DFT results

Compound; System; Method; Remark; BE(Ga 2p3/2) relative to E_vac of the surface prior to adsorption (single-line experimental calibration) [eV]
clean β-Ga2O3(010) surface; "surface Ga atom (bonded to 3 O, and to O of the adsorbate; 0.1 Å below the adsorbate-free surface's top heavy atom) beside intact adsorbed acetylacetone (enol), adsorbate coverage of 0.73 per nm²"; PBEsol ΔSCF on r²SCAN+rVV10 geometries; "its lab check passed, but had no case like this; the surface is metastable, as it has a lower form; its calibration, in a metal, may not carry over; at best metastable, as a reacted form is lower; a bond of the surface opens"; 1122.71